{"compound": "V7Rh", "space_group": "Im-3m", "system": "Ir substituting for Rh, 1 in 4", "method": "r2SCAN+rVV10+SOC", "density of states within about 0.4 eV of the Fermi energy [states/eV per atom]": 1.172}